Calculated properties

In the lab, MnF2 (P42/mnm) shows a bulk modulus of 87.99 GPa (rutile, 298 K, adiabatic, Hill average from single-crystal elastic constants, resonance). GGA-PBE predicts that rutile-type manganous fluoride has a bulk modulus of 84 GPa.